Simulation summary

We ran r2SCAN + spin-orbit coupling on InSbTe2 (space group R3m) (remark: The undoped crystal's own electrons and holes change the coefficient by 10 μV/K or more up to 10²⁰ per cm³ at 300 K, up to 10²⁰ at 600 K and up to 10²⁰ at 900 K, and the second set's often at heavier doping and lower temperature too. Those values hang on the overlap, and on giving electrons and holes the same relaxation time. r2SCAN can close a real gap. HSE06 gives these bands no gap) and found that its intrinsic carrier concentration ni at T = 300 K is 4.8e+19 per cm³, its intrinsic carrier concentration ni at T = 600 K is 7.3e+19 per cm³ and its intrinsic carrier concentration ni at T = 900 K is 1.2e+20 per cm³. When Ta3SBr7 (space group Cm) is calculated with r2SCAN + spin-orbit coupling (remark: The undoped crystal's own electrons and holes change the coefficient by 10 μV/K or more up to 10¹⁸ per cm³ at 600 K and up to 10¹⁹ at 900 K, and the second set's often at heavier doping and lower temperature too. Those values, of which some even have their sign reversed, hang on the gap, and on giving electrons and holes the same relaxation time. r2SCAN usually makes a gap too narrow. HSE06 gives these bands a gap of 1.58 eV; The holes are so heavy that they may hop rather than move in bands, which the calculation assumes), the intrinsic carrier concentration ni at T = 600 K is 8.2e+16 per cm³ and the intrinsic carrier concentration ni at T = 900 K is 3.5e+18 per cm³. When Ge2SeS (space group P2_1/m) is calculated with r2SCAN + spin-orbit coupling (remark: The undoped crystal's own electrons and holes change the coefficient by 10 μV/K or more up to 10¹⁸ per cm³ at 900 K, and the second set's often at heavier doping and lower temperature too. Those values hang on the gap, and on giving electrons and holes the same relaxation time. r2SCAN usually makes a gap too narrow. HSE06 gives these bands a gap of 1.52 eV), the intrinsic carrier concentration ni at T = 600 K is 1e+15 per cm³ and the intrinsic carrier concentration ni at T = 900 K is 1.1e+17 per cm³. When MoP4 (molybdenum tetraphosphide) (space group C2/c) is calculated with HSE06 + spin-orbit coupling, the intrinsic carrier concentration ni at T = 300 K is 5.5e+18 per cm³, the intrinsic carrier concentration ni at T = 600 K is 2.2e+19 per cm³ and the intrinsic carrier concentration ni at T = 900 K is 4.9e+19 per cm³. We ran HSE06 + spin-orbit coupling on Cu2Ga2Te3S (space group C2) and found that its intrinsic carrier concentration ni at T = 900 K is 7.3e+15 per cm³. When BaTl2 (space group P6_3/mmc) is calculated with HSE06 + spin-orbit coupling, the intrinsic carrier concentration ni at T = 300 K is 1e+20 per cm³, the intrinsic carrier concentration ni at T = 600 K is 1.6e+20 per cm³ and the intrinsic carrier concentration ni at T = 900 K is 2.4e+20 per cm³. When Ta2NiS5 (tantalum nickel sulfide) (space group Cmcm) is calculated with r2SCAN + spin-orbit coupling (remark: The undoped crystal's own electrons and holes change the coefficient by 10 μV/K or more up to 10²⁰ per cm³ at 300 K, up to 10²⁰ at 600 K and up to 10²¹ at 900 K, and the second set's often at heavier doping and lower temperature too. Those values, of which some even have their sign reversed, hang on the gap, and on giving electrons and holes the same relaxation time. r2SCAN usually makes a gap too narrow. HSE06 gives these bands a gap of 0.46 eV), the intrinsic carrier concentration ni at T = 300 K is 7.2e+19 per cm³, the intrinsic carrier concentration ni at T = 600 K is 1.7e+20 per cm³ and the intrinsic carrier concentration ni at T = 900 K is 2.8e+20 per cm³. We ran HSE06 + spin-orbit coupling on Ba3Bi2MgO9 (space group P-3m1) and found that its intrinsic carrier concentration ni at T = 600 K is 6.2e+16 per cm³ and its intrinsic carrier concentration ni at T = 900 K is 1.3e+18 per cm³.